First-principles data

formula; space group; method; volume per atom [A^3/atom]
BaSrRuSnO6; I-4; MACE-MPA-0 (machine-learned potential); 13.8
Ta2WRu; P4/mmm; MACE-MPA-0 (machine-learned potential); 16.5
NaCd3; Fm-3m; PBE; 23.1
ordered Mg0.25Cd0.75Se0.5Te0.5; Pm; PBEsol; 30.6